Calculated properties

the reaction Ta(CH3)2(NH2)Cl2* → Ta(CH3)(NH2)Cl2* + CH3* on N-terminated ε-TaN(10-11); harmonic transition-state theory on r2SCAN+rVV10//rev-vdW-DF2 (remark: the same calculation in rev-vdW-DF2 missed its lab check on barriers); log10 of the backward rate constant in s⁻¹ (300 °C, per site at unit coverages): 2.5
the reaction SiH4* → SiH3* + H* on Ru(10-15) precovered with 8.9 O per nm², 1.35 nm² cell; harmonic transition-state theory on RPBE//rev-vdW-DF2 (remark: the layer rearranges into a higher form than its reference, and a lower one may exist; the search may have missed a lower arrangement of the layer; the saddle is mainly another motion than the bond's breaking); log10 of the backward rate constant in s⁻¹ (300 °C, per site at unit coverages): 7.0; log10 of the reaction probability per collision from the gas (300 °C, if the layer doesn't block it): -1.2